reaction MoH2Cp2* + H* → MoHCp2* + H2* on Mo/Si-terminated tetragonal MoSi2(110) / rev-vdW-DF2 / Mo-H distance in the transition state (breaking bond): 2.25 Å / H-H distance in the transition state (forming bond): 1.01 Å / magnitude of the transition state's imaginary frequency (rigid slab): 54 cm-1 / net Bader charge on the adsorbate in the transition state: -0.60 e / zero-point correction to the forward barrier: 0.00 eV